Computed values

PBEsol ΔSCF on r2SCAN+rVV10 geometries gives a surface Ir atom (bonded to 9 Ir, and to C of the adsorbate; 1.1 Å below the adsorbate-free surface's top heavy atom) beside reacted Co(CO)3(NO) (split into C2CoNO3 (on Ir) and CO (on Ir and O)) on 0.25 ML O(fcc)/Ir(111)-(2×2) (coverage 0.98 × 10¹⁴ cm⁻²) (remark: its lab check passed, but had no case like this; other products may be lower) a core-level Ir 4f7/2 binding energy (from the Fermi level, calibrated to one measured line) of 60.73 eV and a core-level Ir 4f7/2 binding-energy shift (relative to the substrate's own line) of -0.08 eV.